Computed values

When the reaction Si-O + HCl → Si-Cl + H-O of one molecule with one Si-O bond in B- and P-doped silica glass with B:P:Si = 3:2:14 (simulated as Si28B6P4O75) (at one 1.62 Å bond picked for a low transition state, with the attacked Si bonded to 4 O, and the leaving O to 2 Si at an angle of 137° to the bond) is calculated with r²SCAN on r²SCAN+rVV10 geometries (remark: barely checked against measurements; the glass is a bond-switching model; probably about 0.2 eV too low, to judge by coupled cluster on molecules; a higher saddle may lie on the way), the transition-state energy (relative to the free gas and the empty glass) is 1.03 eV and the activation barrier (from the molecule's lowest state beside the bond) is 1.36 eV.
When the reaction O-Zr(NMe2)3* + O3 → O-Zr(NMe2)2(NMeCH2-OOOH)* (oxidant's insertion; following O-H* + Zr(NMe2)4 → O-Zr(NMe2)3* + HNMe2; the grafted Zr is bonded to one O and one OH of the surface) on α-cristobalite SiO2(101) terminated by 4.9 non-geminal single silanol groups per nm² (1.63 nm² cell) is calculated with HSE06-D3(BJ)//r²SCAN+rVV10 (remark: not checked against measurements; a higher saddle may lie on the way; a lower path may exist; a spin crossing wasn't calculated; one determinant describes ozone poorly; other bonds change too; the starting surface has a lower form), the transition-state energy (relative to the separated reactants) is -0.54 eV and the reverse barrier is 2.02 eV.
We ran rev-vdW-DF2 on r²SCAN+rVV10 geometries on the reaction Si-O + HF → Si-F + H-O of one molecule with one Si-O bond in CaMgSi2O6 (amorphous) (at one 1.65 Å bond picked as typical, with the attacked Si bonded to 4 O, and the leaving O to 2 Si at an angle of 121° to the bond) (remark: barely checked against measurements; a learned potential made the glass; other bonds change too; probably about 0.2 eV too low, to judge by coupled cluster on molecules; the search is unsure in glasses with a metal) and found that its transition-state energy (relative to the free gas and the empty glass) is 1.15 eV.
We ran HSE06-D3(BJ)//r²SCAN+rVV10 on the ligand transfer O* + PCl3 → O-PCl2* + Cl*, which hands Cl to a top Ti atom (originally bonded to 5 O) on bare rutile TiO2(110) (1.15 nm² cell) (remark: not checked against measurements; a higher saddle may lie on the way; a lower path may exist; a spin crossing wasn't calculated; its electronic state is in doubt; other bonds change too; sensitive to the slab's thickness; the saddle covers only a later part of the step) and found that its transition-state energy (relative to the separated reactants) is -0.65 eV.
We ran rev-vdW-DF2 on r²SCAN+rVV10 geometries on the reaction Si-O + H2S → Si-SH + H-O of one molecule with one Si-O bond in low-k organosilicate glass (SiCOH) with a 1:3 CH3:Si ratio (Si30C10O55H30 supercell) (mean over 3 typical bonds) (remark: barely checked against measurements; the glass is a bond-switching model; probably about 0.2 eV too low, to judge by coupled cluster on molecules; at some sites the attacked bond doesn't fully break) and found that its transition-state energy (relative to the free gas and the empty glass) is 1.96 eV and its activation barrier (from the molecule's lowest state beside the bond) is 2.19 eV.
When the reaction As-Se + HF → As-F + H-Se of one molecule with one As-Se bond in As2Se3 (amorphous) (at one 2.41 Å bond picked for a low transition state, with the attacked As bonded to 3 Se, and the leaving Se to 2 As at an angle of 89° to the bond) is calculated with r²SCAN+rVV10 (remark: barely checked against measurements; a learned potential made the glass; probably about 0.2 eV too low, to judge by coupled cluster on molecules), the transition-state energy (relative to the free gas and the empty glass) is 0.55 eV and the activation barrier (from the molecule's lowest state beside the bond) is 1.01 eV.
We ran r²SCAN+rVV10 on the reaction Si-O + HF → Si-F + H-O of one molecule with one Si-O bond in Y2Si2O7 (amorphous) (mean over 2 typical bonds) (remark: barely checked against measurements; a learned potential made the glass; probably about 0.2 eV too low, to judge by coupled cluster on molecules; the search is unsure in glasses with a metal; many such bonds gave no path; at some sites a higher saddle may lie on the way; at some sites the H passes by way of another atom) and found that its transition-state energy (relative to the free gas and the empty glass) is 1.22 eV.
We ran RPBE//r²SCAN+rVV10 on the etch step (*Si)2SnCl2 + Cl(g) → (*Si)SnCl3 + *Si• (Cl• breaking the Sn-Si back bond, from the Sn side; once the site has reacted with 1 Cl2; Sn in place of the reacting Si atom) on silicon (100)-(2×1) with a single chlorine on each dimer atom (1.18 nm² cell) (remark: r2SCAN+rVV10 missed its lab check on barriers; a structure isn't fully relaxed; includes the strain of a crowded layer; its electronic state is in doubt; semilocal DFT tends to lower or remove radicals' barriers; without the halogen atom's spin-orbit coupling) and found that its transition-state energy (relative to the separated reactants) is -0.01 eV.